First-principles data

rocksalt magnesia, (H_i–V_Mg) defect complex, in its lowest form at each charge / HSE06 (remark: the supercell may bias an open shell's anisotropy; not checked against measurements) / minimum dE_f/dε over defect orientations for biaxial tensile strain in the (001) plane, q = +1, EF at the VBM -77 meV/% / maximum dE_f/dε over defect orientations for biaxial tensile strain in the (001) plane, q = +1, EF at the VBM -22 meV/% / rate of change of the formation energy with uniaxial-stress tensile strain along [110], q = +1, Fermi energy at the valence band edge, lowest value over orientations -37 meV/% / max ∂E_form/∂ε for [110] uniaxial stress, tension positive, maximum taken over orientations, charge state q = +1, εF = VBM -5 meV/%
monoclinic hafnium dioxide, (V_O–V_O) defect complex, in its lowest form at each charge / DD-r2SCAN (remark: the supercell may bias an open shell's anisotropy; not checked against measurements) / strain derivative of the defect formation energy, dE_f/dε, for biaxial tension in the (001) plane, q = +1, EF at the VBM 39 meV/% / rate of change of formation energy with axial tensile strain, stress applied along [100] only, charge +1, electron chemical potential at the valence band maximum 35 meV/%
beta-trisilicon tetranitride [P6_3/m], vanadium at the silicon position, in its lowest form at each charge / HSE06 (remark: the supercell may bias an open shell's anisotropy; not checked against measurements) / rate of change of formation energy with (001) in-plane biaxial tensile strain at charge 0 -108 meV/% / dE_f/dε for uniaxial stress ∥ [100] (ε > 0 in tension, q = 0, min. over orientations) -45 meV/% / strain derivative of the defect formation energy for uniaxial stress along [100] (tensile strain positive), charge state 0, maximum over defect orientations -17 meV/%
theta-aluminium oxide [C2/m], (V_Al–N_O) defect complex, in its lowest form at each charge / r²SCAN (remark: the supercell may bias an open shell's anisotropy; not checked against measurements) / rate of change of formation energy with (001) in-plane biaxial tensile strain at charge 0 105 meV/% / dE_f/dε (uniaxial stress ∥ [100], tensile ε > 0, q = 0) 50 meV/%
monoclinic InGaZnO4 (indium gallium zinc oxide) [P2/m], Li_Zn, with its cations ordered, in its lowest form at each charge / HSEsol (remark: the supercell may bias an open shell's anisotropy; not checked against measurements) / rate of change of formation energy with (001) in-plane biaxial tensile strain at charge 0 26 meV/% / dE_f/dε (uniaxial stress ∥ [100], tensile ε > 0, q = 0) -3 meV/%
monoclinic zirconium oxide [P2_1/c], V_O, in its lowest form at each charge / DD-r2SCAN (remark: the supercell may bias an open shell's anisotropy; not checked against measurements) / strain derivative of the defect formation energy, dE_f/dε, for biaxial tension in the (001) plane, q = +1, EF at the VBM 46 meV/% / rate of change of formation energy with axial tensile strain, stress applied along [100] only, charge +1, electron chemical potential at the valence band maximum 35 meV/%